Computed values

When a Zn atom (bonded to 5 O; 3.25 Å from the defect) at an O vacancy with one H 2.3 Å away (charge -1; as H on metal; the missing O was bonded to 1 Ga and 3 Zn; the metals nearest to the vacant site are Zn at 1.3 Å, Ga at 1.5 Å, Zn at 2.0 Å, Zn at 2.4 Å and Zn at 3.5 Å) in gallium zinc oxide (amorphous, 1 Ga per 5 Zn) is calculated with LAK on r²SCAN geometries (remark: such values missed their lab check; a learned potential made the glass; metals trap two of the electrons, and in HSE06 such forms are almost never as stable as charge +1), the C_Q(⁶⁷Zn) is -13.5 MHz.
When a Ge dopant on a Hf site (GeHf) in hafnium monocarbide (HfC) [Fm-3m] is calculated with r2SCAN, the partial charge on germanium from Bader analysis is 1.39 e, the local magnetic moment on Ge is 0 μB, the relaxation volume is -2.7 Å3 and the d_min(Ge-C) is 2.29 Å.
We ran r2SCAN on the Ti-B pair (TiMg–BMg) in rock salt magnesia (charge state -1, Cs symmetry) and found that its B–O bond length at the defect is 1.374 Å and its total magnetic moment (spin contribution) is 2 μB.
When interstitial Fe (Fe_i) in rutile stannic oxide (in the lowest-lying minimum on its diffusion path) is calculated with PBEsol (remark: the supercell may bias an open shell's anisotropy; not checked against measurements), the lowest principal elastic dipole moment at charge +3 and E_F = E_v (positive sign: defect expands the lattice) is 8.2 eV, the intermediate principal value of the elastic dipole tensor (positive = expansive) for charge state +3, Fermi level at the VBM is 9.2 eV and the P_1 in the +3 charge state for E_F = E_v (elastic dipole principal values ordered P_1 ≥ P_2 ≥ P_3, positive for dilatation of the crystal) is 16.6 eV.
When aqueous-phase scission of the silicon–nitrogen bond in Si(CH2SiH3)(OH)2-NHSiH3 (a molecular model for SiCN) by the H2F3⁻ ion (1 M etchant, 3 more waters treated explicitly, associative channel) is calculated with LC-ωPBE-D3(BJ)/SMD//B3LYP-D4 (remark: this method missed its lab check; the change with temperature is unreliable; ωB97M-V's Si-N barriers are far below those from measured etch rates), the base-10 logarithm of the per-bond Eyring rate in s⁻¹ at 80 °C and an etchant concentration of 1 mol L⁻¹ is 2.0.
We ran r²SCAN molecular dynamics on a lattice O atom given an initial recoil energy in indium gallium zinc oxide (InGaZnO4) (layered, Ga/Zn-ordered structure, axes b < a < c, bonded to 3 In and 1 Zn, 182-atom cell at 0 K, kicked about 3° off [010], 43° from pointing at a bonded neighbour, on a line that passes 0.2 Å from the O atom 3.3 Å ahead, one trajectory after a recoil of 14.3 eV) (remark: may be off, as a trajectory didn't conserve energy well) and found that its closest approach between any two indium atoms in the cell is 3.12 Å, its closest approach between any indium atom and any oxygen atom in the cell is 1.66 Å, its closest approach between any indium atom and any zinc atom in the cell is 3.19 Å, its closest approach between any two oxygen atoms in the cell is 1.29 Å, its closest approach between any oxygen atom and any zinc atom in the cell is 1.72 Å and its closest approach between any two zinc atoms in the cell is 2.98 Å.
We ran LAK ΔSCF on r²SCAN geometries on an O atom (bonded to 3 Hf at 2.01 to 2.20 Å; 3.1 Å from the defect's centre; 4.3 Å into the amorphous HfO2 from the electrode's outer plane) at interstitial N (2.2 Å into the amorphous HfO2 from the electrode's outer plane) in a stack of TiN(001)–amorphous HfO2–TiN(001) junction (remark: atoms' shifts narrowly missed their lab check; one small model of the interface; the stack has a lower, rebuilt form; includes a wider rearrangement of the stack; the oxide's binding energies are probably too high) and found that its Fermi-level-referenced O 1s binding energy (calibrated with one measured line) is 530.46 eV.
When a Ga atom (bonded to 5 O; to 4 O without the defect; 3.47 Å from the defect) at an O vacancy holding two H (charge 0; as two H on metals; the missing O was bonded to 4 Zn; nearest metals Zn at 1.9 Å, Zn at 1.9 Å, Zn at 1.9 Å, Zn at 2.2 Å and Ga at 3.5 Å) in amorphous In-Ga-Zn-O (In:Ga:Zn = 5:1:6) is calculated with HSE06 on r²SCAN geometries (remark: such values missed their lab check; a learned potential made the glass), the quadrupole interaction constant C_Q of the ⁷¹Ga nucleus is -13.3 MHz.
When a surface O atom (bonded to H and Al, and to Nb of the adsorbate; donating 2 H bonds to O; 0.2 Å above the adsorbate-free surface's top heavy atom) beside intact adsorbed Nb(OEt)5 on hydroxyl-covered (0001) face of alpha-Al2O3 bearing 15.3 bridged OH groups per square nanometre (adsorption density 0.73 nm⁻²) is calculated with HSE06 ΔSCF on r²SCAN+rVV10 geometries (remark: its lab check passed, but had no case like this), the O 1s BE (vs. E_vac of the adsorbate-free surface, one-point calibration to experiment) is 535.96 eV and the O 1s CLS relative to the substrate component is 1.81 eV.
We ran transition-state theory on RPBE with PBEsol's prefactor on a single Mn adatom on Rh(111) (remark: the same calculation in r2SCAN+rVV10 missed its lab check on barriers) and found that its per-path rate constant for hopping in the lowest-barrier direction at 25 °C is 2.7e+10 s⁻¹ and its per-path rate constant for hopping in the lowest-barrier direction at 100 °C is 6.5e+10 s⁻¹.
We ran r²SCAN+rVV10 on Ta at the coincidence interface of Ru(0001) with two sheets of graphene (one solute atom per 0.82 nm², matched at 13:16 surface cells, rotated by 13.9°, graphene strained by -1% and -1%) (remark: not checked against measurements; an idealized interface, with no sites tried inside the graphene) and found that its free-surface segregation energy in ruthenium, solute on the Ru fracture surface, referenced to a bulk substitutional site (negative if bound) is -0.41 eV.
When Ir(acac)3 adsorbed on Ir(211) precovered with 2.2 Si per nm² (1.82 nm² cell, acac: acetylacetonate) is calculated with r²SCAN+rVV10//rev-vdW-DF2 (remark: the same calculation in rev-vdW-DF2 missed its lab check on clean surfaces), the adsorbate binding energy (negative = attractive) is -3.72 eV and the change in E_ads with respect to the pristine surface (positive = less strongly bound) is 0.27 eV.
We ran r²SCAN on HSE06 geometries on the Sc-Al pair (ScHf–AlZr) in ordered Hf0.5Zr0.5O2 [Pc] (polar orthorhombic phase, Hf and Zr in alternate (001) planes, charge -1, spin 1/2, about C1 symmetry, nucleus: Zr with 7 O at 2.03 to 2.31 Å, 4.72 Å from the atom with the most spin) (remark: this charge is never the stable one) and found that its ⁹¹Zr quadrupole coupling constant C_Q is 23.5 MHz and its integrated spin magnetization in the atom's Voronoi volume is 0.001 electrons.
We ran HSE06 on r²SCAN geometries on an In atom (neighbours O at 2.16, 2.18, 2.20, 2.20, 2.22 and 2.30 Å; nearest metal In at 3.18 Å; 5.02 Å from the defect) at an O vacancy with one H 3.6 Å away (charge 0; as H on metal; the missing O was bonded to 3 In and 1 Ga; the metals nearest to the vacant site are Zn at 1.7 Å, Ga at 1.8 Å, In at 2.5 Å, Zn at 2.9 Å and Zn at 3.5 Å) in amorphous In-Ga-Zn oxide (In:Ga:Zn = 3:1:2) (remark: a learned potential made the glass; this form is never the stable one in HSE06) and found that its spin-up minus spin-down s-electron count in the atomic PAW sphere is 0.006 electrons, its p contribution to the atom's net spin in its projector augmented-wave (PAW) sphere is 0.004 electrons and its d-projected spin population within the atomic PAW sphere is 0.001 electrons.
When a free-standing (101) film of 6 cation layers cut from tetragonal (P42/nmc) ZrO2 (indexed on a 3.6 × 3.6 × 5.2 Å cell, bare, doped with 1 Al for Zr and 1 F for O per 45 Å² cell, dopants in the middle layers) is calculated with r²SCAN+rVV10 (remark: not checked against measurements; the k-mesh can miss a band edge), the ionization potential (IP) at the face with the higher vacuum level is 7.14 eV, the ionization potential (IP) at the face with the lower vacuum level is 7.11 eV, the EA (higher-vacuum-level surface) is 2.91 eV, the electron affinity of the surface with the lower vacuum level is 2.87 eV and the computed band gap (counting any surface states) is 4.23 eV.
When the Ir(001)/P4mm-PbZr0.5Ti0.5O3(001)/Ir(001) junction in short circuit (17 cation planes thick, ending in (Zr,Ti)O2, ordered alloy, fcc Ir strained to fit the film, abrupt single-domain model, planes counted from the interface that the polarization points away from) is calculated with r²SCAN+rVV10 (remark: not checked against measurements), the layer-projected DOS at the Fermi energy, cation layer 1 is 0.049 per eV per cation, the layer-projected DOS at the Fermi energy, cation layer 2 is 0.0031 per eV per cation, the layer-projected DOS at the Fermi energy, cation layer 3 is 0.00066 per eV per cation, the layer-projected DOS at the Fermi energy, cation layer 4 is 0.00013 per eV per cation, the layer-projected DOS at the Fermi energy, cation layer 5 is 2e-05 per eV per cation and the layer-projected DOS at the Fermi energy, cation layer 6 is 7.9e-06 per eV per cation.